Simulation summary

When Rh(111) under 1.5% of biaxial compression is calculated with DFT-PBEsol, the ε_d (surface-layer Rh, E_F = 0) is -1.96 eV.